DFT-r2SCAN run on Cr2Pd3Pt3 (space group Fmmm, no. 69), no spin (remark: doubtful: it includes the strain energy of another functional's geometry) finished: total energy with respect to the ferromagnetically initialized calculation = 1476 meV per Cr atom
DFT-HSE06 run on Sb2CrO2S3 (space group I4/mmm, no. 139), no spin (remark: doubtful: it includes the strain energy of another functional's geometry) finished: total energy with respect to the ferromagnetically initialized calculation = 2408 meV per Cr atom
OFR2 run on Cr3Te2Se2 (space group C2/m, no. 12), no spin (remark: doubtful: it includes the strain energy of another functional's geometry) finished: total energy with respect to the ferromagnetically initialized calculation = 731.3 meV per Cr atom
DFT (LDA) run on Cr3Pd7 (space group C2/m, no. 12), no spin (remark: doubtful: it includes the strain energy of another functional's geometry) finished: total energy with respect to the ferromagnetically initialized calculation = 60.51 meV per Cr atom
SOGGA run on CrPtF6 (space group P-1), spins alternating (100) planes (remark: doubtful: it includes the strain energy of another functional's geometry) finished: total energy with respect to the ferromagnetically initialized calculation = 167.9 meV per Cr atom
DFT-HSE06 run on Hf3Cr2In3 (space group Immm, no. 71), spins alternating (110) planes (remark: doubtful: it includes the strain energy of another functional's geometry) finished: total energy with respect to the ferromagnetically initialized calculation = -97.44 meV per Cr atom
DFT (LDA) run on Sr2Cr2O5 (space group Pmmm, no. 47), no spin finished: total energy with respect to the ferromagnetically initialized calculation = 53.30 meV per Cr atom